DFT results

Task: estimate the rev-vdW-DF2//r²SCAN+rVV10 result for the reaction O-H* + MoCl5 → O-MoCl4* + HCl at a full inhibitor layer of acetic acid (bound by AcOH + OH* → C2H3O2* + H2O; 6.7 per nm²), less one molecule per cell, on OH-terminated amorphous HfO2 (6.7 OH nm⁻²) (cell footprint 1.19 nm²) (remark: not checked against measurements; a surface atom is drawn up, over an unknown barrier; from a constrained structure, not a true saddle; one patch of a glass that a learned potential made).
Answer: ETS relative to the separated reactants 1.73 eV, ETS − EIS, with the adsorbed state as initial state (IS) 2.94 eV and shift of the transition-state energy by the inhibitor, inhibited less uninhibited surface, each at its best site 3.36 eV

Q: What does r²SCAN-D4//ωB97X-D3(BJ) give for the gas-phase dissociative electron attachment e⁻ + SiH3CH2SiH2Me → SiH3CHSiH2CH3 + H⁻ (parent molecule: 1,3-disilabutane) (remark: not checked against measurements)?
A: The thermochemical threshold at 0 K is 3.30 eV.

Task: estimate the PBEsol on rescaled r²SCAN geometries result for a freestanding 0.75-nm-thick (110)-oriented thin film of cobalt disilicide in No. 225 (4 atomic planes, ordered array of 5 H adatoms per nm² on the upper surface) (remark: not checked against measurements).
Answer: adsorption energy per H atom relative to ½ H2 (negative = bound, no ZPE) -0.44 eV

Q: What does DD-PBE0 give for a V_O filled by two H in amorphous InGaZnO4 (per-site values, averaged) (remark: a learned potential made the glass; not checked against measurements; some of its traps are shallow in r2SCAN, and may ionise in a larger cell)?
A: The (2+/0) transition level below the conduction band is -0.17 eV and the energy separation EC − ET for the +2/0 transition, each charge state having made any downhill hop is -0.10 eV.